Computed values

Calculations on TiSn3S4Te4 [Cm] with rev-vdW-DF2 yield a calculated gap between filled and empty levels of 0.000 eV.

Calculations on F substituting for O (next to 1 Rh) in Ba3CaRh2O9 [P-3m1] (1 in 18) with SevenNet-0 (machine-learned potential) yield a substitution energy of -2.4 eV.